{"formula": "ThCu5Sb3", "sg": "Cmcm", "case": "compare: mixture", "xc": "PBEsol against the same mixture relaxed again", "energy in PBEsol above the mixture of its competing phases [meV per atom]": 138}
{"formula": "CaCuBi", "sg": "P63/mmc", "case": "compare: mixture", "xc": "PBEsol against the same mixture relaxed again", "energy in PBEsol above the mixture of its competing phases [meV per atom]": 44}
{"formula": "K2BaTe2", "sg": "P-3m1", "case": "compare: mixture", "xc": "PBEsol against the same mixture", "energy in PBEsol above the mixture of its competing phases [meV per atom]": 47}
{"formula": "Fe-Co-Au compound FeCoAu2", "sg": "P4/mmm", "case": "compare: mixture", "xc": "PBEsol against the same mixture relaxed again", "energy in PBEsol above the mixture of its competing phases [meV per atom]": 219}
{"formula": "NiZn3", "sg": "Pm-3m", "case": "compare: mixture", "xc": "PBEsol against the same mixture relaxed again", "energy in PBEsol above the mixture of its competing phases [meV per atom]": 39}
{"formula": "HfMnB4", "sg": "Pbam", "case": "compare: mixture", "xc": "PBEsol against the same mixture relaxed again", "energy in PBEsol above the mixture of its competing phases [meV per atom]": 12}
{"formula": "Y-Nb-Co compound YNbCo", "sg": "P4/nmm", "case": "compare: mixture", "xc": "PBEsol against the same mixture relaxed again", "energy in PBEsol above the mixture of its competing phases [meV per atom]": 6}
{"formula": "TiRu3O6 (titanium ruthenium oxide)", "sg": "R3", "case": "compare: mixture", "xc": "PBEsol against the same mixture relaxed again", "energy in PBEsol above the mixture of its competing phases [meV per atom]": 207}
{"formula": "Ca2Si3S", "sg": "R-3m", "case": "compare: mixture", "xc": "PBEsol against the same mixture relaxed again", "energy in PBEsol above the mixture of its competing phases [meV per atom]": 26}
{"formula": "Ge2SiO6", "sg": "P42/mnm", "case": "compare: mixture", "xc": "PBEsol against the same mixture relaxed again", "energy in PBEsol above the mixture of its competing phases [meV per atom]": 38}
{"formula": "CaIr2O5 (calcium iridium oxide)", "sg": "Pnnm", "case": "compare: mixture", "xc": "PBEsol against the same mixture relaxed again", "energy in PBEsol above the mixture of its competing phases [meV per atom]": 32}
{"formula": "ordered MnHg0.5Cd0.5", "sg": "I4/mmm", "case": "compare: mixture", "xc": "PBEsol against the same mixture relaxed again", "energy in PBEsol above the mixture of its competing phases [meV per atom]": 349}